4H-carborundum (P6_3mc, hexagonal), F_C-Ge_Si associate, 4H polytype, charge 0, spin 1/2, on the hexagonal site of Si and the quasi-cubic site of C, about C1 symmetry, nucleus: Si with 4 C at 1.89 to 1.90 Å, 2.66 Å from the atom with the most spin
functional: HSE06
Voronoi atomic spin population ρ: 0.067 electrons
l = 0 projected spin population in the atom's PAW sphere: 0.002 electrons
spin-up minus spin-down p occupation in the atom's PAW sphere: 0.003 electrons
d contribution to the site's PAW-sphere spin magnetisation: 0.017 electrons